Simulation summary

Compound, Symmetry, System, Method, Remark, Result
monoclinic NiGe2P3, "Cm, no. 8", keeping the NiSi2P3 lattice, DFT-PBEsol, -, optical reflectivity at a wavelength of 589 nm 39.38 %; 589 nm refractive index 3.619; imaginary part of the refractive index at 589 nm 1.595; 193 nm refractive index 1.362; imaginary part of the refractive index at 193 nm 2.670
orthorhombic MnGe3S4, "Pmmm, no. 47", -, DFT-PBEsol, not the ground state, calculated energy gap 0.0 eV